{"compound": "underdense amorphous InGaZnO₄ of density 4.75 g/cm³", "system": "nearest metal to an H on metal at an O vacancy holding two H (charge +2)", "method": "LAK ΔSCF on r²SCAN geometries", "remark": "not checked against measurements; a learned potential made the glass; without the cell's charged background, about 0.2 eV higher per unit of positive charge", "core-level Ga 2p binding-energy shift (relative to its element's mean in the defect-free film, mean over 6 sites where that is Ga) [eV]": 0.59, "core-level Ga 2p binding-energy shift (relative to its element's mean in the defect-free film, lowest of 6 sites where that is Ga) [eV]": 0.09, "core-level Ga 2p binding-energy shift (relative to its element's mean in the defect-free film, highest of 6 sites where that is Ga) [eV]": 1.23}